DFT (r2SCAN) predicts that Sr4Ag3Al in Pmm2 has a R(450 nm) of 51 %, a R(550 nm) of 63 %, a R(633 nm) of 61 % and a R(650 nm) of 61 %.
DFT (r2SCAN) gives GaCa2N in Cmcm a R(450 nm) of 37 %, a R(550 nm) of 37 %, a R(633 nm) of 45 % and a R(650 nm) of 46 %.
DFT (r2SCAN) gives MgNi6Si4 in P-6m2 a R(450 nm) of 51 %, a R(550 nm) of 51 %, a R(633 nm) of 46 % and a R(650 nm) of 47 %.
r2SCAN+rVV10 gives Sr2PdAs2 in C2/m a R(450 nm) of 39 %, a R(550 nm) of 37 %, a R(633 nm) of 34 % and a R(650 nm) of 33 %.
DFT (r2SCAN) gives Y2CaSe3 in Immm a R(450 nm) of 7 %, a R(550 nm) of 17 %, a R(633 nm) of 55 % and a R(650 nm) of 61 %.
DFT (r2SCAN) predicts that Zn3Cu2Ca2 in C2/m has a R(450 nm) of 56 %, a R(550 nm) of 63 %, a R(633 nm) of 71 % and a R(650 nm) of 72 %.
DFT (r2SCAN) predicts that Al5CuZr2 in Pbam has a R(450 nm) of 52 %, a R(550 nm) of 52 %, a R(633 nm) of 49 % and a R(650 nm) of 49 %.
DFT (r2SCAN) gives Pt2Sc5Sb in I4/mcm a R(450 nm) of 38 %, a R(550 nm) of 40 %, a R(633 nm) of 51 % and a R(650 nm) of 52 %.
DFT (r2SCAN) gives Ru2NiNb in P4/mmm a R(450 nm) of 67 %, a R(550 nm) of 66 %, a R(633 nm) of 66 % and a R(650 nm) of 66 %.
DFT (r2SCAN) gives IrRhMgY in F-43m a R(450 nm) of 48 %, a R(550 nm) of 55 %, a R(633 nm) of 63 % and a R(650 nm) of 64 %.
DFT (r2SCAN) gives Rh6MgSc5 in Immm a R(450 nm) of 32 %, a R(550 nm) of 48 %, a R(633 nm) of 60 % and a R(650 nm) of 62 %.
DFT (r2SCAN) gives CrMo2W in P4mm a R(450 nm) of 59 %, a R(550 nm) of 60 %, a R(633 nm) of 58 % and a R(650 nm) of 58 %.
DFT (r2SCAN) gives FeMnNbTi in P4mm a R(450 nm) of 60 %, a R(550 nm) of 61 %, a R(633 nm) of 59 % and a R(650 nm) of 58 %.
DFT (r2SCAN) gives InCu5Sc6 in Cmmm a R(450 nm) of 37 %, a R(550 nm) of 38 %, a R(633 nm) of 43 % and a R(650 nm) of 44 %.
DFT (r2SCAN) gives Al2GaAu4Y in R-3m a R(450 nm) of 63 %, a R(550 nm) of 63 %, a R(633 nm) of 62 % and a R(650 nm) of 63 %.
DFT (r2SCAN) gives Pt2SrSbAs in P4/nmm a R(450 nm) of 33 %, a R(550 nm) of 52 %, a R(633 nm) of 56 % and a R(650 nm) of 59 %.